RPBE ΔSCF on r2SCAN+rVV10 geometries predicts that a surface Mo atom (bonded to 10 Mo, and to Ti and I of the adsorbate; level with the adsorbate-free surface's top heavy atom; one of 2 alike) beside intact adsorbed TiI4 on bare Mo(110) surface (adsorption density 0.89 nm⁻²) (remark: its lab check passed, but had no case like this; partly dissociated, with a bond stretched by over 18%; at best metastable, as a reacted form is lower) has a Mo 3d5/2 core-level binding energy relative to EF (calibrated against one experimental peak) of 227.50 eV and a Mo 3d5/2 binding energy shift relative to the substrate peak of -0.39 eV.